First-principles data

1. Ta2WTiSi4 in Pmm2, neutral Ta-on-Ti antisite, 32-atom cell, from the pure elements: PET-OMAD-S (machine-learned potential) formation energy 0.48 eV
2. BC2As in Pmm2, neutral C(B), in-plane strain: +1% biaxial, plane: (100), cell size: 32 atoms, μ_i = μ_i(pure element): GGA-PBE (remark: doubtful: it includes the strain energy of another functional's geometry) formation energy 2.63 eV
3. Al2GaB3N6 in Cm, neutral Ga(B) (site 1 of 3), 36-atom supercell, elemental reference states: r²SCAN+D4 (remark: doubtful: it includes the strain energy of another functional's geometry) formation energy 2.76 eV
4. ordered MgAl0.5In0.5 in P2/m, neutral Vac(Al), 32-atom supercell, elemental reference states: PET-OMat-S (machine-learned potential) formation energy 0.45 eV
5. rock salt CsBr, neutral Vac(Cs), Br-rich limit, 32-atom supercell: GGA-PBEsol formation energy 1.08 eV
6. ordered In0.5Ga0.5P0.75Sb0.25 in Cmm2, neutral Ga(Sb), 32-atom supercell, elemental reference states: PET-OMat-S (machine-learned potential) formation energy 1.12 eV
7. MoTiS2Se2 in P3m1, neutral Se(S) (next to 3 Mo), 24-atom supercell, elemental reference states: r²SCAN (remark: doubtful: it includes the strain energy of another functional's geometry) formation energy 0.25 eV
8. tetragonal Zn3P2, neutral Vac(P) (site 3 of 3), P-rich limit, 40-atom supercell: GGA-PBE formation energy 2.26 eV
9. ordered GeS0.5Te0.25Se0.25 in Pm, neutral Vac(Ge) (next to 1 S and 2 Se), 32-atom supercell, elemental reference states: rVV10 formation energy 1.51 eV
10. Ga3In3As5Sb in P3m1, neutral Vac(As) (site 2 of 5), 48-atom supercell, elemental reference states: r²SCAN+D4 (remark: doubtful: it includes the strain energy of another functional's geometry) formation energy 3.22 eV
11. Ga5BAs6 in Pmm2, neutral Vac(Ga) (site 3 of 3), 24-atom supercell, elemental reference states: PBE+D3(BJ) (remark: doubtful: it includes the strain energy of another functional's geometry) formation energy 2.75 eV
12. ordered W0.75Mo0.25Te2 in Pmm2, neutral Vac(W) (site 1 of 3), 24-atom supercell, elemental reference states: rev-vdW-DF2 formation energy 2.44 eV
13. cubic TaKO3, neutral Vac(K), 40-atom supercell, elemental reference states: GGA-PBEsol formation energy 4.45 eV
14. ordered Mg0.2Hg0.6Zn0.2Te in Imm2, neutral Zn(Hg) (site 3 of 3), 30-atom supercell, elemental reference states: r²SCAN+rVV10 (remark: doubtful: it includes the strain energy of another functional's geometry) formation energy -0.76 eV
15. WNbS2Se2 in P-6m2, neutral S(i), 24-atom supercell, elemental reference states: optB88-vdW (remark: doubtful: it includes the strain energy of another functional's geometry) formation energy 1.87 eV
16. MoW2TaS8 in P-6m2, neutral Vac(S) (site 3 of 4), 36-atom supercell, elemental reference states: PBE+D3(BJ) formation energy 3.60 eV
17. ordered Ga2.5Al0.5N2P in P3m1, neutral Vac(Ga) (site 2 of 5), 36-atom supercell, elemental reference states: MACE-MPA-0 (machine-learned potential) formation energy 3.19 eV
18. ordered PtSe1.25Te0.75 in P3m1, neutral Pt(Te) (site 2 of 3), 36-atom supercell, elemental reference states: PET-OMat-S (machine-learned potential) (remark: doubtful: it includes the strain energy of another functional's geometry) formation energy 1.11 eV
19. CeLaO3 in P3m1, neutral Vac(La), 30-atom supercell, elemental reference states: GGA-PBEsol formation energy 3.48 eV
20. Hf2Rb2O5 in P4/mmm, neutral Vac(O) (6-fold site), 36-atom supercell, elemental reference states: SevenNet-0+D3(BJ) (machine-learned potential) formation energy 7.12 eV
21. Bi3Sr4 in I-43d, neutral Bi(i), Sr-rich limit, 28-atom supercell: PET-OMat-S (machine-learned potential) formation energy 2.66 eV
22. BiSb3Se3Te3 in Cm, neutral Bi-on-Se antisite (next to 3 Bi and 3 Sb), 30-atom cell, from the pure elements: BLYP+D3 (remark: doubtful: it includes the strain energy of another functional's geometry) formation energy 1.80 eV
23. GaIn2Sb3 in P3m1, neutral Vac(Sb) (next to 3 Ga and 1 In), 24-atom supercell, elemental reference states: r²SCAN+SOC (remark: doubtful: it includes the strain energy of another functional's geometry) formation energy 2.72 eV
24. NiPdGeSi in P21/m, neutral Ge(Pd), 32-atom supercell, elemental reference states: GGA-PBEsol formation energy 2.45 eV